Within HSE06+D3, C6H8B2Te4 (P-1) (under 0.5 GPa) is found to have a volume of 16.4 Å³/atom.
Within DFT (r2SCAN), SrAg2AlSe4 (I222) is found to have a density of states within about 0.2 eV of the Fermi level of 0.321 states/eV per atom.
Within rev-vdW-DF2, Ge3SSe5 (P31m) is found to have a lowest optical phonon at the zone centre (negative if imaginary) of 65.44 cm⁻¹.
Pd2B (I4/mcm) (same cell size and shape as Co2B) was studied in PBEsol+SOC, where its density of states within about 0.4 eV of the Fermi level equals 0.321 states/eV per atom.
Within QSGW, GaAlAs2 (P3m1) (same cell size and shape as InAlAs2) is found to have a theoretical smallest direct gap of 1.421 eV.
LuAgS2 (I41md) was studied in HSEsol, where its theoretical smallest direct gap equals 3.039 eV.
CrFeB4 (P6/mmm) was studied in DFT (r2SCAN) (remark: doubtful: it relaxed to a cell whose proportions differ from the given one's by over 8%), where its net magnetic moment equals 0.85 μB/atom.
Ca3ScAu4 (P4/mmm) (-4.5% equibiaxial strain in (001)) was studied in vdW-DF-cx, where its theoretical band gap equals 0.00 eV.
Within hybrid DFT (HSE06), Ca2Ta2O7 (calcium pyrotantalate) (Fd-3m) is found to have a theoretical band gap of 3.77 eV.
SrBi2TiO6 (R3) was studied in TPSSh, where its theoretical smallest direct gap equals 3.879 eV.
C2As2F12N2Te4 (P21/c) was studied in DFT (LDA) (remark: doubtful), where its mean electron effective mass equals 2.48 m_e.
Within DFT (PBEsol), CoRhAu (P4/nmm) is found to have a volume of 13.8 Å³/atom.
Within r2SCAN+D4, C4OS5 (Pc) is found to have a theoretical band gap of 1.73 eV.
Within DFT (r2SCAN), Cs4PtO4 (C2/m) (-3% biaxial strain in the (001) plane) is found to have a lattice constant a of 9.980 Å, a lattice constant b of 6.512 Å, a lattice constant c of 6.763 Å, a density of 6.225 g/cm³, a mean distance to the nearest neighbour of 2.373 Å and a shortest distance from O to its first shell of neighbours of 1.943 Å.
Within vdW-DF-cx, Y2TaMoCSi2 (Cm) (same cell size and shape as Y2CrMoCSi2) is found to have a theoretical band gap of 0.00 eV.
Ga4BAs4Sb (R3m) was studied in DFT (r2SCAN), where its density equals 5.328 g/cm³, its mean distance to the nearest neighbour equals 2.397 Å, its lattice constant a equals 3.966 Å, its lattice constant c equals 48.81 Å and its mean distance from the As site to its 4 nearest neighbours equals 2.428 Å.